DFT results

monoclinic CNbV (P2_1/m)
functional: GGA-PBEsol
density of states within about 0.2 eV of the Fermi energy: 0.594 states/eV per atom

orthorhombic platinum silicide(010) slab (Pnma), 3.6 Å film
functional: GGA-PBEsol
remark: doubtful
density of states within about 0.2 eV of the Fermi energy: 0.617 states/eV per atom

trigonal HgN2Sn(11-20) slab (P3m1), 3.5 Å film
functional: GGA-PBEsol
remark: doubtful
density of states within about 0.2 eV of the Fermi energy: 0.160 states/eV per atom

tetragonal Co2FeMn(110) slab (P4mm), 5.1 Å film
functional: GGA-PBEsol
remark: doubtful
density of states within about 0.2 eV of the Fermi energy: 1.312 states/eV per atom
spin polarization ratio near the Fermi energy: -43.70 %

Al4P2S3, slab cut parallel to the (11-20) plane, about 8 Å thick (on the ordered crystal's own axes), with Te for the outermost S
functional: RPBE
density of states within about 0.2 eV of the Fermi energy: 0.414 states/eV per atom

MgReN2 (P63/mmc), (11-20) surface, 4.3 Å film
functional: r²SCAN
density of states within about 0.2 eV of the Fermi energy: 0.429 states/eV per atom

body-centered cubic potassium(110) slab, 11.2 Å film
functional: GGA-PBE
density of states within about 0.2 eV of the Fermi energy: 0.889 states/eV per atom

tetragonal CoNiPtRu(110) slab (P4mm), 3.7 Å film
functional: r²SCAN
density of states within about 0.2 eV of the Fermi energy: 1.230 states/eV per atom
spin polarization ratio near the Fermi energy: -12.99 %
maximum local spin moment: 2.103 Bohr magnetons

Sr3CrN3 (P63/m), (0001) surface, 13.1 Å film
functional: GGA-PBE
remark: doubtful
density of states within about 0.2 eV of the Fermi energy: 0.222 states/eV per atom

monoclinic FeNi (C2/m)
functional: GGA-PBEsol
density of states within about 0.2 eV of the Fermi energy: 0.865 states/eV per atom
average band velocity magnitude at E_F: 3.000 10⁵ m/s
spin polarization ratio near the Fermi energy: -56.82 %
maximum local spin moment: 2.526 Bohr magnetons
expt.: Fe0.5Ni0.5 (alloy, Fm-3m): ordered moment = 2.6 μB (for Fe, neutron diffraction and magnetometry)

orthorhombic NbTa(010) slab (Cmmm), 18.6 Å film
functional: GGA-PBE
density of states within about 0.2 eV of the Fermi energy: 1.256 states/eV per atom

cubic Fe (iron) (Fm-3m), (001) surface plane, 3.4 Å film
functional: GGA-PBE
remark: doubtful
density of states within about 0.2 eV of the Fermi energy: 2.474 states/eV per atom

HfO4V, slab cut parallel to the (010) plane, about 13 Å thick ({110} on the underlying tetragonal axes), with S for the outermost O
functional: r²SCAN
density of states within about 0.2 eV of the Fermi energy: 0.266 states/eV per atom
spin polarization ratio near the Fermi energy: 100 %
maximum local spin moment: 1.019 Bohr magnetons

cubic Nb3Sn (niobium-tin) (Pm-3m), (111) surface plane, 7.2 Å film
functional: GGA-PBE
remark: doubtful: the k-mesh, or the interpolation on it, may be too coarse
density of states within about 0.2 eV of the Fermi energy: 1.377 states/eV per atom

orthorhombic HfN3Ti2(010) slab (Immm), 4.4 Å film
functional: GGA-PBE
density of states within about 0.2 eV of the Fermi energy: 0.590 states/eV per atom

orthorhombic GeSn(100) slab (Fmmm), 11.0 Å film
functional: GGA-PBE
remark: doubtful
density of states within about 0.2 eV of the Fermi energy: 0.451 states/eV per atom

monoclinic NiPdSi2(100) slab (P2_1), 9.0 Å film
functional: LDA
density of states within about 0.2 eV of the Fermi energy: 0.383 states/eV per atom

monoclinic ReSi4V(100) slab (C2/m), 7.7 Å film
functional: LDA
density of states within about 0.2 eV of the Fermi energy: 0.701 states/eV per atom

Ni3Pt2, slab cut parallel to the (100) plane, about 8 Å thick ({211} on the underlying cubic axes), with Pd for the outermost Pt
functional: GGA-PBEsol
density of states within about 0.2 eV of the Fermi energy: 1.668 states/eV per atom
spin polarization ratio near the Fermi energy: -75.62 %
maximum local spin moment: 0.891 Bohr magnetons

tetragonal Ge2Rh2Y(100) slab (I4/mmm), 6.1 Å film
functional: r2SCAN+rVV10
density of states within about 0.2 eV of the Fermi energy: 0.544 states/eV per atom

NiTeSe (P3m1), (11-20) surface, 9.3 Å film
functional: revPBE
density of states within about 0.2 eV of the Fermi energy: 0.608 states/eV per atom

cubic Cu (copper) (Fm-3m), (001) surface plane, 8.9 Å film
functional: GGA-PBE
remark: doubtful
density of states within about 0.2 eV of the Fermi energy: 0.327 states/eV per atom

orthorhombic CrP2V(010) slab (Imm2), 6.3 Å film
functional: GGA-PBE
remark: doubtful
density of states within about 0.2 eV of the Fermi energy: 0.956 states/eV per atom

Heusler Co2MnSi (Fm-3m)
functional: GGA-PBE
density of states within about 0.2 eV of the Fermi energy: 0.295 states/eV per atom
average band velocity magnitude at E_F: 5.268 10⁵ m/s
spin polarization ratio near the Fermi energy: 99.49 %
maximum local spin moment: 2.936 Bohr magnetons
expt.: ordered moment = 3.57 μB (Heusler, for Mn)